First-principles data

Q: What does PBEsol on r2SCAN geometries give for Mg_Al at the (110) APB in rhodium aluminide (RhAl) [Pm-3m] (1/2[1-11] shift, after a sideways translation away from the ideal geometry) (remark: not checked against measurements)?
A: The E$_{seg}$ at the site nearest the fault plane, negative for binding is 0.426 eV and the minimum segregation energy among sites near the fault, negative if attractive is 0.192 eV.

Q: What does r2SCAN (VASP) give for calcium on an indium site at a coherent twin boundary (CTB) on (111) in indium(III) phosphide (InP) [F-43m] (rotation twin, q = -1) (remark: not checked against measurements; uncertain by about 0.005 eV from the potential step across the fault)?
A: The dopant segregation energy at the site closest to the fault plane, taken from the side of the polar fault with the lower dopant energy, negative values meaning segregation is favored is -0.034 eV.